Calculated properties

crystal  symmetry  method  average volume per atom [Å³/atom]
tetragonal Li₂Cd₃PbBi₄  No. 123  r²SCAN  26.6
hexagonal LaNiGe  No. 187  r²SCAN  21.3